Calculated properties

| formula | functional | formation energy per atom [eV atom⁻¹] | measured |
|---|---|---|---|
| ilmenite-type MnTiO3 | rVV10 | -2.59 | formation enthalpy = -1355.6 kJ/mol (298 K) |